Computed values

formula  functional  εd − EF of surface-layer Au [eV]
Au(100) surface  r2SCAN+rVV10  -3.55